ordered Ge0.125Si0.875 [R3m], keeping the SnSi7 lattice
functional: PBE
calculated smallest direct gap: 1.160 eV